* cubic Cr4 Cu3 O12 Y1 (Im-3), temperature: 900: Boltzmann equation in r²SCAN+U mean fractional linewidth ⟨Γ/ω⟩ at T = 900 K from the r2SCAN+U phonon Boltzmann equation 3.28 %